DFT results

Nb4ZnAlC2 [P-6m2]
functional: SevenNet-0 (machine-learned potential)
softest optical mode frequency at q = 0 (negative if unstable): 51.18 cm⁻¹

TiTaPtAl5 [Pmm2]
functional: PBEsol
softest optical mode frequency at q = 0 (negative if unstable): 91.87 cm⁻¹
λ: 0.299
300 K electron mean free path: 6.553 nm